DFT results

r²SCAN+rVV10 run on LiBiCl4 (space group Cmmm, #65) finished: ΔH_f = -1.49 eV per atom
r2SCAN meta-GGA run on Na2SiO3 (space group Cmc2_1, #36), non-spin-polarized finished: theoretical density = 2.65 g/cm^3, cohesive energy = 5.11 eV per atom [experiment: Na2SiO3 (Cmc21): density 2.614 g/cm³]
DFT (PBE) run on HfCo3B2 (space group P6/mmm, #191) finished: theoretical density = 10.17 g/cm^3, energy relative to the most stable decomposition products = 15 meV/atom, cohesive energy = 6.24 eV per atom, electronic DOS g(E_F) = 0.43 per eV per atom
r²SCAN+rVV10 run on SrCd2I6 (space group P-3m1, #164) finished: magnetization M = 0.00 μ_B/atom